{"compound": "diamond-cubic Ge", "space_group": "Fd-3m", "system": "C on Ge's site next to a vacancy of Ge, at the measured lattice, charge -2, spin 1, about Cs symmetry, nucleus: Ge with 4 Ge at 2.46 to 2.52 Å, 4.87 Å from the atom with the most spin, mean of 2 alike", "method": "r2SCAN on HSE06 geometries", "remark": "the isotropic part lacks core polarization", "a_iso(⁷³Ge) [MHz]": -13.7, "⁷³Ge dipolar hyperfine constant T (A∥ = a_iso + 2T) [MHz]": -1.70}
{"compound": "zinc-blende GeSi", "system": "substitutional silver impurity at the silicon site (Ag_{Si}), an ordered alloy, charge -1, spin 1, about C3v symmetry, nucleus: Ge with 4 Si at 2.40 to 2.41 Å, 6.05 Å from the atom with the most spin, mean of 6 alike", "method": "HSE06", "remark": "the ground state is unsure; the isotropic part lacks core polarization", "a_iso(⁷³Ge) [MHz]": -5.40, "⁷³Ge dipolar hyperfine constant T (A∥ = a_iso + 2T) [MHz]": -0.98}